First-principles data

formula, symmetry, system, theory, remark, result
SnTi2, #139, +2.4% shear strain between [001] and [100], r2SCAN meta-GGA, -, average nearest-neighbor distance 2.844 Å; distance from tin to the closest atom in its first coordination shell 2.879 Å; first-shell Sn bond distance (max.) 2.994 Å
silver(I) cyanide, #160, -, AFQMC, -, E_coh 4.614 eV atom⁻¹
NbGaF6, #225, -, AM05, without LO-TO splitting, ω_max(Γ) 665 cm^-1
PbZn2YMg, #119, -, HSE06 hybrid DFT, -, lowest ω_opt(Γ) (< 0 if imaginary) 67.31 cm^-1
PtMn3As, #115, -, TM, doubtful: the cell isn't fully relaxed, formation enthalpy 0.26 eV atom⁻¹
Si4C3Ge, Pmm2, +1% biaxial strain in the (001) plane, GGA-PBEsol, doubtful, energy relative to the unstrained structure 2.242 meV/atom
Fr2CsAgF6, Fm-3m, -, WC, -, DOS within ~0.2 eV of EF 0.911 states/eV per atom
Zn2Cd2CaS5, #160, -, HSE06 hybrid DFT, -, computed energy gap 2.42 eV
Se2Cl, #12, -, rVV10, -, formation enthalpy -0.21 eV atom⁻¹
Nb4W5, #12, -, HSE06 hybrid DFT, -, DOS within ~0.2 eV of EF 0.459 states/eV per atom
4H-copper, #194, -, LDA+SOC, -, lowest ω_opt(Γ) (< 0 if imaginary) 85.24 cm^-1
AlGa3In4P8, #115, -, PET-OMat-S (machine-learned potential), -, compression modulus 68 GPa